yttrium silver telluride (YAg$_{3}$Te$_{3}$) in R-3 was studied in PBEsol, with HSE06's band energies (remark: not converged), where its μ$_{e}$ ∥ c in a uniaxial crystal equals 310 cm²/(V s).